First-principles data

low-density amorphous InGaZnO4 (5.24 g/cm³), O atom (bonded to 2 In and 1 Zn; to 2 In, 1 Ga and 1 Zn without the defect; 2.72 Å from the defect) at an O vacancy (charge +2; the missing O was bonded to 1 In, 1 Ga and 1 Zn; nearest metals Ga at 2.1 Å, In at 2.4 Å, Zn at 2.4 Å, Zn at 2.8 Å and In at 3.2 Å)
functional: LAK on r²SCAN geometries
remark: such values missed their lab check; a learned potential made the glass
¹⁷O C_Q: 5.55 MHz